Calculated properties

compound; symmetry; system; theory; remark; result
tetragonal CuAl2 (copper dialuminide); #140; freestanding 1.1 nm thick membrane with (100) surface orientation, made, 11-layer slab, Al-terminated on both sides, outermost Al–Al interlayer spacing 1.09 Å before relaxation, ordered Cl adlayer on the top surface at 3.5 atoms/nm²; r2SCAN; partly reconstructed from the ideal cut; "relaxed interlayer spacing (layers 1 and 2 from the top) 0.966 Å; relaxed interlayer spacing (layers 2 and 3 from the top) 0.775 Å; relaxed interlayer spacing (layers 3 and 4 from the top) 1.096 Å"
Ni; Fm-3m; free-standing 0.52 nm thick (100) film, 3 atomic layers; PBEsol; -; "relaxed interlayer spacing (layers 1 and 2 from the top) 1.681 Å; relaxed interlayer spacing (layers 2 and 3 from the top) 1.681 Å"
cubic Al1 Sc1; #221; freestanding 0.48 nm thick membrane with (110) surface orientation, made, thickness of 2 atomic planes; r2SCAN; -; relaxed interlayer spacing (layers 1 and 2 from the top) 2.417 Å
orthorhombic TiSi2 (titanium disilicide); #63; freestanding 1.78 nm thick membrane with (001) surface orientation, made, thickness of 10 atomic planes; r2SCAN; -; "relaxed interlayer spacing (layers 1 and 2 from the top) 1.755 Å; relaxed interlayer spacing (layers 2 and 3 from the top) 1.807 Å; relaxed interlayer spacing (layers 3 and 4 from the top) 1.781 Å"
Ni2Al3; P-3m1; free-standing 0.8 nm thick (11-20) film, 4 atomic layers; r2SCAN; -; "relaxed interlayer spacing (layers 1 and 2 from the top) 1.974 Å; relaxed interlayer spacing (layers 2 and 3 from the top) 2.004 Å; relaxed interlayer spacing (layers 3 and 4 from the top) 1.974 Å"
cubic TaC (tantalum carbide); #225; freestanding 1.74 nm thick membrane with (110) surface orientation, made, thickness of 11 atomic planes; r2SCAN; -; "relaxed interlayer spacing (layers 1 and 2 from the top) 1.423 Å; relaxed interlayer spacing (layers 2 and 3 from the top) 1.643 Å; relaxed interlayer spacing (layers 3 and 4 from the top) 1.583 Å"
Mo3Si; Pm-3n; free-standing 1.41 nm thick (100) film, 11 atomic layers, both faces Mo/Si-terminated; r2SCAN; -; "relaxed interlayer spacing (layers 1 and 2 from the top) 0.861 Å; relaxed interlayer spacing (layers 2 and 3 from the top) 1.470 Å; relaxed interlayer spacing (layers 3 and 4 from the top) 1.099 Å"